r2SCAN+SOC predicts that holes in CaB4O7 (space group Pmn21) has a 300 K Seebeck coefficient when doped to 1e+18 carriers per cubic centimeter of 734 μV K⁻¹, a 300 K Seebeck coefficient when doped to 1e+19 carriers per cubic centimeter of 536 μV K⁻¹, a 300 K Seebeck coefficient when doped to 1e+20 carriers per cubic centimeter of 338 μV K⁻¹ and a 300 K Seebeck coefficient when doped to 1e+21 carriers per cubic centimeter of 148 μV K⁻¹.
r2SCAN+SOC predicts that negative charge carriers (e⁻) in AgAuGa2Te4 (space group I-4, tetragonal) (remark: The undoped crystal's own electrons and holes change the coefficient by 10 μV/K or more up to 10¹⁸ per cm³ at 600 K and up to 10¹⁸ at 900 K, and the second set's often at heavier doping and lower temperature too. Those values hang on the gap, and on giving electrons and holes the same relaxation time. r2SCAN usually makes a gap too narrow. HSE06 gives these bands a gap of 0.58 eV) has a maximum power factor divided by relaxation time at 600 K with a Seebeck coefficient magnitude of at least 100 μV/K of 1.9 ×10¹⁰ W/(m K² s).